Simulation summary

| Formula | Space group | System | Theory | Result |
|---|---|---|---|---|
| Ti2PtAl3 | R-3m | - | HSE | bulk modulus 152 GPa |
| SbAlO3 | R3m | - | AFQMC | cohesive energy 5.219 eV/atom |
| K2AgSb | Cmcm | uniaxial strain ε = -0.75% along [100] | GGA-PBEsol | theoretical band gap 1.10 eV |
| LaMg2Si2 | I4/mmm | - | HISS+SOC | theoretical band gap 0.00 eV |